DFT results

At the PBEsol level, Ga-substituted polar orthorhombic Hf<sub>0.5</sub>Zr<sub>0.5</sub>O<sub>2</sub> with Ga on 12.5% of cation sites and 3.12% of the O sites vacant to compensate it (-2% biaxially strained (001) film, disorder represented by a single Hf<sub>14</sub>Zr<sub>14</sub>Ga<sub>4</sub>O<sub>62</sub> SQS, concerted polarization flip via Pbcm as the oxygens pass between cations from one side of their plane to the other) (remark: not checked against measurements; includes an atom's hop to another site) shows a switching barrier of 113.0 meV per formula unit, an energy of the reversed state relative to the start, with the dopants left in place of 17.3 meV per formula unit and a spontaneous polarization (half the charge switched along c) of 74.6 μC/cm².